First-principles data

* O3 on am-SiO2 with a surface OH concentration of 4.1×10¹⁴ cm⁻², coverage 0.69 per nm², intact: r²SCAN+rVV10 (remark: one small patch, and a learned potential made the glass; the surface is metastable, as it has a lower form) energy cost of deforming the surface to its adsorbed geometry 0.03 eV, adsorbate strain energy (distortion/interaction analysis) 0.00 eV, ΔE_int of the deformed adsorbate and slab -0.42 eV, non-local van der Waals contribution to the adsorption energy -0.16 eV, ΔZPVE upon adsorption 0.03 eV, top harmonic vibrational wavenumber of the adsorbate 1236 cm-1